crystal & space group & method & result \\
\hline
KTa2S4 & Pmm2 & r2SCAN+rVV10 & mass per unit volume 5.69 g/cm3; cohesive energy (E_coh) 5.67 eV per atom; DOS(EF) 0.31 per eV per atom \\
LiNi2CrO4 & Fmmm & derived from harmonic phonons (r2SCAN+U, with PBEsol+U's Born charges) & harmonic CV per unit volume at 298 K from r2SCAN with a Hubbard U correction 3.57 MJ/(m³·K) \\
cesium lithium molybdate & P3c1 & r2SCAN+U & E_f -2.19 eV per atom \\
ScTiC2 & R-3m & PBEsol & cell volume per atom 11.0 A^3/atom \\
Na6MgCl8 & Fm-3m & r2SCAN & clamped-ion dielectric permittivity ε(∞) 2.39; lowest optical phonon frequency at Γ 85 1/cm; wavenumber of the highest vibrational mode at the Brillouin zone center with TO–LO splitting 312 1/cm \\
molybdenum iron boride & P4/mbm & r2SCAN & magnetization M 0.00 μ_B/atom \\
Sr2CdZn3P4 & Pm & r2SCAN & E_f -0.80 eV per atom \\
KSbP2S6 & P2_1 & r2SCAN+rVV10 & B0 21 GPa \\
AgSiF5 & I-4 & r2SCAN+rVV10 & E_f -2.76 eV per atom \\
Na3V5O14 & P31m & r2SCAN & cell volume per atom 14.0 A^3/atom \\
K2PdP2 & Cmcm & an optimally tuned hybrid with spin-orbit coupling & computed Eg 1.92 eV \\
NbHSeS & P63mc & optB86b-vdW & mass per unit volume 5.31 g/cm3; signed distance to the hull of all other phases (positive above) 2 meV per atom \\
KCeNiAcO6 & F-43m & r2SCAN+rVV10 & cell volume per atom 13.2 A^3/atom \\
L12 Fe3Ga & Pm-3m & r2SCAN & magnetization M 1.82 μ_B/atom \\
Gd3Rh2B2N3 & I4/mmm & r2SCAN & mass per unit volume 9.12 g/cm3; signed distance to the hull of all other phases (positive above) 11 meV per atom; cohesive energy (E_coh) 6.32 eV per atom; DOS(EF) 0.29 per eV per atom \\
Nb2MoB2 & P4/mbm & PBEsol with the coupling to phonons & Sommerfeld coefficient 3.93 mJ/(mol K²) \\